compound; symmetry; case; theory; remark; result
Ce2O2Te; I4/mmm; (103) surface, ending in O over Ce; r2SCAN; -; site-projected magnetic moment of the outermost Ce atoms 0.91 μB
beta-Ga2O3; -; Vac_O–Al_Ga; HSE06; Al_Ga–v_O(+2) has rearranged away from the named sites; "(+2/0) thermodynamic transition level above the valence band edge 2.84 eV; (+2/0) thermodynamic transition level below the conduction band edge 1.34 eV"
ThGeO4; I41/amd; (110) surface, ending in 2 O over ThGe; r2SCAN; -; "offset of occupied surface levels above the VB edge 0.43 eV; mean tensile surface stress (τ11 + τ22)/2 1.8 N/m"
ordered Ga0.125Al0.875N; Cm, No. 8; N_i; HSE06; -; "(-1/-3) thermodynamic transition level above the valence band edge 5.06 eV; (-1/-3) thermodynamic transition level below the conduction band edge 0.17 eV"
SrMg3SiN4; I41/a, No. 88; Co_Mg, frac. coords [0.02, 0.41, 0.56], Wyckoff symbol 16f; r2SCAN with HSE06 band edges; -; "(-1/-2) thermodynamic transition level above the valence band edge 3.48 eV; (-1/-2) thermodynamic transition level below the conduction band edge 0.28 eV"
BaLaAlO4; P212121; (001) surface, ending in La over O, from the bulk band edges; r2SCAN; -; valence band maximum below the vacuum level 4.5 eV
Sr2Mn3(HPO4)2(PO4)2; P21/c; (10-1) surface, ending in O over O and Sr; r2SCAN+U; -; surface energy γ 0.9 J/m2
ordered Sr0.0625Ca0.9375(001) surface; P4/mmm, No. 123; SrCa-terminated, with 2 Ca beneath; r2SCAN; -; electron work function 2.6 eV